* monoclinic Am(NO3)(SO4)·3H2O (No. 11): HSE computed smallest valence-to-conduction band separation at the same k-point 3.51 eV
* rhombohedral Ac2SnI2 (No. 166): HSE computed smallest valence-to-conduction band separation at the same k-point 0.85 eV, bandgap calculated with spin–orbit coupling (SOC) 0.57 eV, computed minimum direct band gap with spin-orbit coupling 0.80 eV
* SrMoON2 (P21/c): HSE computed smallest valence-to-conduction band separation at the same k-point 1.49 eV, bandgap calculated with spin–orbit coupling (SOC) 1.48 eV
* KCu2F5 (C2/c): HSE computed smallest valence-to-conduction band separation at the same k-point 4.61 eV
* hexagonal Ca6GaN5 (No. 193): HSE computed smallest valence-to-conduction band separation at the same k-point 1.81 eV, bandgap calculated with spin–orbit coupling (SOC) 1.63 eV
* calcite (calcium carbonate): GW (G₀W₀@r²SCAN) computed smallest valence-to-conduction band separation at the same k-point 9.08 eV, QP renormalization factor Z_VBM 0.80, Z factor at the conduction band edge 0.87
* Rb3LaPm2S6 (C2/m): r²SCAN+rVV10 (remark: 4f levels left out) computed smallest valence-to-conduction band separation at the same k-point 2.90 eV
* orthorhombic K2NaTlP2 (No. 72): HSE computed smallest valence-to-conduction band separation at the same k-point 1.37 eV, bandgap calculated with spin–orbit coupling (SOC) 1.37 eV, computed minimum direct band gap with spin-orbit coupling 1.37 eV